First-principles data

When the aqueous conversion of [Cu(C6H12NO4)(H2O)2]⁺ (distorted octahedral, doublet, ligand bound by 2 alcohol OH, 1 amine N and 1 carboxyl O, protonated at coordinated alcohol O ×2) to [Cu(C6H12NO4)(H2O)3]⁺ (octahedral, doublet, ligand bound by 1 alcohol OH, 1 amine N and 1 carboxyl O, protonated at alcohol O and coordinated alcohol O) (balanced by liquid water; ligand, in any protonation state: bicinate) is calculated with ωB97M-V/SMD//B3LYP-D4 with no outer waters (remark: not checked against measurements), the standard ΔG at 25 °C is 18.9 kJ mol⁻¹.